Computed values

| compound | system | functional | remark | principal ¹⁸¹Ta hyperfine value (smallest in size) [MHz] | principal ¹⁸¹Ta hyperfine value (middle in size) [MHz] | principal ¹⁸¹Ta hyperfine value (largest in size) [MHz] |
|---|---|---|---|---|---|---|
| monoclinic zirconia | Si-for-Zr substitution adjacent to a Ta-for-Zr substitution, charge 0, spin 1/2, about C1 symmetry, nucleus: Ta with 7 O at 1.95 to 2.27 Å, part of the defect, 3.74 Å from the atom with the most spin | HSE06 | transition-metal guests' couplings missed their lab check; this charge is never the stable one; the PAW potential made test molecules' isotropic parts too large; the isotropic part lacks core polarization; in a test radical the isotropic part was over 25% off the all-electron value | -6.70 | -8.39 | -10.6 |